Within MACE-MPA-0 (machine-learned potential), cadmium aluminate [P-42m, tetragonal] (in the unit cell of CdGa2O4) is found to have a B_0 of 78 GPa.
Within TM, NiFe3Mn4 [Fmmm, orthorhombic] is found to have a DOS near E_F (about ±0.2 eV) of 1.279 states/eV per atom, a spin polarization near the Fermi level of 25.03 % and a largest atomic spin magnetic moment of 2.385 μ_B.
Al3PAs2 [I-4m2, tetragonal] was studied in GW (G0W0 from r2SCAN), where its calculated electronic band gap equals 2.28 eV.
Sn5In2Ti4Ge [Cm, monoclinic] was studied in LAK, where its calculated electronic band gap equals 0.00 eV.
Within vdW-DF-C09, TaZrHfTe6 [Cm, monoclinic] is found to have a calculated electronic band gap of 0.00 eV.
Within vdW-DF-C09, NbTaLa2O8 [C2, monoclinic] ((100)-plane biaxial strain: -2.25%) is found to have a calculated electronic band gap of 3.63 eV.
C3H6N8 [P-1] (at 1 GPa) was studied in HSE06+D3(BJ), where its calculated direct gap E_g,dir equals 5.310 eV.
Within DFT (PBEsol), neptunium trifluoride [P6_3/m, hexagonal] is found to have a largest atomic spin magnetic moment of 3.453 μ_B.
Ge5Si2 [R3m, rhombohedral] (under 4.5 GPa) was studied in DFT (PBEsol) (remark: doubtful: the gap is so narrow that the bands may be inverted), where its hole effective mass (harmonic mean over directions) equals 0.109 m_e.
FeLa2LiO6 [R-3, rhombohedral] ((11-20)-plane biaxial strain: -3%) was studied in HSEsol (remark: not the ground state), where its calculated electronic band gap equals 2.33 eV.
bismuth niobate [C2/c, monoclinic] was studied in LAK (remark: doubtful: this method may have relaxed the cell to another structure than the given one), where its median of the energy distribution of optical transitions equals 7.088 eV.
Within PET-OMAD-S (machine-learned potential), Cr2CdSrO8 [I-4m2, tetragonal] is found to have a lowest optical-branch frequency at the BZ center (negative for an imaginary mode) of -41.05 cm-1.